Calculated properties

We ran r2SCAN+rVV10//rev-vdW-DF2 on ZrCl$_{4}$* + AlH$_{2}$* → AlH$_{2}$Cl* + ZrCl$_{3}$* on the Al-terminated (110) surface of D0₂₃ ZrAl$_{3}$ (remark: this method puts whole depositions too far uphill) and found that its reaction energy (each species adsorbed separately) is 0.34 eV. When cobalt thermal ALD on the Co(0001) surface by alternating CoH(PF$_{3}$)$_{4}$ and O$_{2}$ pulses (doses: 10 Pa for 2 s then 100 Pa for 10 s, with 5 s purges) is calculated with a mean-field microkinetic model on rev-vdW-DF2 (worse than guessing on published processes) (remark: this model missed its lab check; may miss an oxide, with no Hubbard U; unlimited, CVD-like growth from an endless supply of gas, with solid Co3O4 favoured; not yet steady), the net Co growth per cycle (200 °C) is 0.38 atoms/nm². We ran LAK on r2SCAN geometries on an O atom (bonded to 4 In; 2.56 Å from the defect) at an O vacancy holding one H (charge -1; as H on metal; the missing O was bonded to 3 In and 1 Zn; nearest metals In at 1.6 Å, In at 2.0 Å, Zn at 2.1 Å, In at 2.7 Å and In at 3.4 Å) in a-InGaZnO (In:Ga:Zn = 5:1:3) (remark: such values missed their lab check; a learned potential made the glass; it may ionize in a larger cell; metals trap two of the electrons, and in HSE06 such forms are almost never as stable as charge +1) and found that its quadrupole coupling C_Q of ¹⁷O is -0.62 MHz. We ran r2SCAN with semicore states on an O atom (bonded to 1 In and 3 Ga at 1.95 to 2.19 Å) in amorphous InGaO_x (In/Ga = 1/2) (pristine, quenched model 3) (remark: such values missed their lab check; a learned potential made the glass) and found that its quadrupole coupling C_Q of ¹⁷O is 2.68 MHz. When perovskite BaTiO$_{3}$:Ca,Zr (2 Ca_Ba + 2 Zr_Ti per 8 f.u.) (single SQS realization, lattice and atoms fully relaxed at zero pressure, Cm, axes a$_{pc}$ ≤ b$_{pc}$ ≤ c$_{pc}$) is calculated with LDA (remark: the same calculation in PBEsol on the r2SCAN+rVV10 structure missed its lab check), the optical permittivity along a is 5.73, the optical permittivity along b is 5.73 and the optical permittivity along c is 5.27. We ran rev-vdW-DF2 on Mo(CO)₆ adsorbate on tetragonal MoSi₂(112) (Si termination) precovered with CH₃ at 4.8 nm⁻² (1.65 nm² surface supercell) and found that its net Bader charge on the adsorbate is -0.03 e, its work function change on adsorption is 0.00 eV and its highest harmonic wavenumber of the adsorbate is 2099 cm-1. We ran HISS on interstitial O near the interface of amorphous Al2O3 on amorphous In3GaZn2O8 (7.3 Å into the amorphous In3GaZn2O8 from interface 2, bonded to 1 In + 1 O + 1 Zn at charge +2, bonded to 2 In + 2 Zn at charge -2) (remark: one site in one model; not converged with the cell's size; the same calculation in HSE06 missed its lab check) and found that its effective correlation energy U (charge +1) is 0.12 eV. We ran r²SCAN on β-Ga2O3 (C2/m) with Bi on 8.33% of the Ga sites (3.2×10²¹ cm⁻³) (periodic array of neutral dopants, site beside 6 O, at the undoped r2SCAN lattice, no spin-orbit coupling) (remark: not checked against measurements; one dopant per cell can't show mixed charge states) and found that its number of free carriers per dopant in the host's bands is 0.00. We ran rev-vdW-DF2 on an ordered monolayer of the phosphonic acid C11H25O3P (R-PO(OH)2 → RPO3H* + H*, R = undecyl, H* on a surface anion) on adsorbate-free GaN(10$\bar{1}$0) (grafting density 2.43 molecules/nm², 2 per simulation cell) (remark: protons moved, so the layer isn't quite the equation's product) and found that its number of gauche bonds in the tails is 1 per cell, its mean number of bonds to the surface is 2 per molecule and its mean bond length from the molecule's O to the surface's Ga is 1.86 Å. We ran HSE06 on substitutional tin on the cadmium site in zinc blende CdTe and found that its emission width at 300 K (electron capture at charge +2) is 0.32 eV. We ran r²SCAN on substitutional lithium on the gallium site paired with substitutional carbon on the oxygen site in beta-Ga$_{2}$O$_{3}$ (#12) (charge +2, at a 6-fold site of Ga, 3-fold site of O and a 4-fold site of O, C1 symmetry, atom: the defect's Li, with 4 O and 1 C as neighbours) (remark: the structure may be metastable in r2SCAN) and found that its single-atom (Einstein) wavenumber (stiffest axis, with all other atoms held) is 583 cm-1, its single-atom (Einstein) wavenumber (middle axis, with all other atoms held) is 549 cm-1 and its single-atom (Einstein) wavenumber (softest axis, with all other atoms held) is 332 cm-1. We ran rev-vdW-DF2 on a single C adatom on bare cubic TaN(100), distorted (remark: not checked against measurements; the adatom is metastable, as it's lower once it enters or rearranges the surface; a soft, vacancy-free slab, unlike the real crystal) and found that its adsorption energy from the free atom (negative if bound) is -7.208 eV. When the reaction Zn(CH3)2* → Zn vacancy + Zn(CH3)2(g) at a top Zn atom (originally bonded to 5 F) on ZnF$_{2}$(101) facet (A = 1.32 nm² per surface cell) is calculated with RPBE//r2SCAN+rVV10 (remark: not checked against measurements; a state may be metastable), the desorption energy of the etch product is -0.09 eV. When an ordered alloy with Se substituting for 1 of 16 Cu atoms in Cu (#225) (neutral Cu$_{15}$Se cell with Im-3m symmetry, [110] tension, lateral contraction and shears free to relax) is calculated with r²SCAN, the transverse strain (along [001], at 1% tensile strain) is -0.9 %, the transverse strain (along [001], at 2.5% tensile strain) is -2.1 %, the transverse strain (along [001], at 5% tensile strain) is -4.5 %, the transverse strain (along [001], at 6.2% tensile strain) is -5.7 %, the transverse strain (along [001], at 7.5% tensile strain) is -7.0 % and the transverse strain (along [001], at 8.2% tensile strain) is -7.7 %. We ran r²SCAN on chlorine trapped by the aluminum vacancy in V$_{2}$AlC (#194) (Cl at a site neighboring 3 V) and found that its shortest Cl-V distance is 2.30 Å and its distance of Cl from the nearest ideal Al site (a vacated one) is 0.56 Å. We ran r²SCAN on an O atom (bonded to 3 In; 3.96 Å from the defect) at interstitial H (charge -1; as H on metal; nearest metals Ga at 1.5 Å, In at 2.3 Å, Ga at 3.4 Å, Ga at 3.7 Å and Zn at 3.8 Å) in amorphous In-Ga-Zn oxide (In:Ga:Zn = 3:2:1) (remark: not checked against measurements; a learned potential made the glass; usually not the lowest form at this charge; includes a lasting rearrangement of the glass; without the cell's charged background, about 0.2 eV higher per unit of positive charge; with the core hole its sign may differ) and found that its initial-state O 1s binding-energy shift (relative to its element's mean in the defect-free film) is -0.22 eV and its initial-state O 1s binding-energy shift (relative to the same atom without the defect) is 0.00 eV. When a free-standing (101) slab of polar orthorhombic (Pca21) HfO$_{2}$ with 8 cation layers (polar axis: c, adsorbed H$_{2}$O: 5 per face, cell area: 36 Å²) is calculated with PBEsol on r2SCAN+rVV10 geometries (remark: not checked against measurements; some molecules are loosely bound and turn easily; sensitive to the arrangement of H), the vacuum level at the polarization's positive face minus that at its negative face is -3.86 eV. We ran DD-PBE0 on HSE06 geometries on a vacancy of Ge next to interstitial F in diamond-cubic Ge (Fd-3m) (at the measured lattice, charge 0, spin 1/2, about Cs symmetry, nucleus: Ge with 4 Ge at 2.44 to 2.46 Å, 4.03 Å from the atom with the most spin, mean of 2 alike) (remark: sensitive to the k-mesh; the isotropic part lacks core polarization) and found that its isotropic ⁷³Ge hyperfine coupling a is -17.0 MHz and its axial ⁷³Ge hyperfine coupling b (A∥ = a + 2b) is -1.62 MHz. We ran r²SCAN on Re substituting for Os at the I2 intrinsic stacking fault on (0001) in Os (#194) and found that its Bader charge of Re (on the site nearest the fault plane) is 0.47 e, its distance from Re to its nearest atom (on the site nearest the fault plane) is 2.675 Å, its Bader charge of Re (far from the fault) is 0.50 e, its distance from Re to its nearest atom (far from the fault) is 2.673 Å and its relaxation volume (far from the fault) is 0.6 Å³. We ran r²SCAN on C on Si's site near the interface of SiO2 on 4H-SiC(11-20) (0.6 Å into the amorphous SiO2 from interface 2, at a site bonded to 1 C + 3 O, Fermi level at the VBM of 4H-SiC, against graphite and Si) (remark: one site in one model; involves a charge that breaks a bond of the interface's own; not checked against measurements) and found that its formation energy (charge -1) is 7.41 eV. We ran harmonic transition-state theory on r2SCAN+rVV10//rev-vdW-DF2 on HCOOH(ads) → COOH(ads) + H(ads) on Rh(211) at a Cl precoverage of 5.6 nm⁻² (lateral cell area: 1.07 nm²) (remark: the same calculation in rev-vdW-DF2 missed its lab check on clean surfaces' barriers; the layer rearranges into a higher form than its reference, and a lower one may exist; the barrier may be too high, as the path starts above the reactants' lowest state; the slab's lower magnetic state isn't used) and found that its log10 of the backward rate constant in s⁻¹ (300 °C, per site at unit coverages) is 5.4. We ran ωB97M-V//ωB97X-D3(BJ) on gaseous TiEt3 (name: triethyltitanium) (remark: not checked against measurements) and found that its adiabatic ionization energy (the cation is rearranged) is 5.50 eV. We ran ωB97M-V/SMD//B3LYP-D4 on Si-H oxidation in Si(OSiH$_{3}$)$_{3}$-H by aqueous Cl$_{2}$ (Si native oxide cluster model) (concerted oxidation with 3 additional explicit waters, etchant concentration 1 mol L⁻¹) (remark: this method missed its lab check) and found that its gas-phase electronic part of the Gibbs energy barrier at 25 °C is -5.3 kJ/mol, its continuum solvation part of the Gibbs energy barrier at 25 °C is -7.4 kJ/mol, its zero-point part of the Gibbs energy barrier at 25 °C is 6.6 kJ/mol, its thermal enthalpy part of the Gibbs energy barrier at 25 °C is 0.2 kJ/mol and its entropic (-TΔS) part of the Gibbs energy barrier at 25 °C is 57.6 kJ/mol. We ran PBEsol on interstitial P in alpha-Al2O3 (R-3c) (charge -1) and found that its on-site force constant of P (softest direction) is 17.1 eV/Å², its on-site force constant of P (intermediate direction) is 34.0 eV/Å² and its on-site force constant of P (stiffest direction) is 39.9 eV/Å².